At the HSE06+SOC level, the GaAs1−xPx (x = 0.875)/Al0.375Ga0.625As0.0625P0.9375 interface, strained to GaP (001) shows an electron barrier from the first layer into the second of -0.212 eV, a hole barrier from the first layer into the second of 0.264 eV, a computed first layer's gap of 2.095 eV and a computed second layer's gap of 2.146 eV.